Computed values

Compound, Space group, Functional, Remark, Mixing energy relative to Bi2Sb2Se3Te3 and As2Sb2Se3Te3 in the Cm structure [meV per atom]
Bi3AsSb4Se6Te6, Pm, RPBE+D3, doubtful: it includes the strain energy of another functional's geometry, 9.203